{"compound": "Mg₃CdTe₄", "space_group": "P4̄3m", "method": "r2SCAN+rVV10", "magnetic moment [Bohr magnetons per atom]": 0.00}
{"compound": "Si₂Te", "space_group": "Cmcm", "method": "rev-vdW-DF2", "magnetic moment [Bohr magnetons per atom]": 0.00}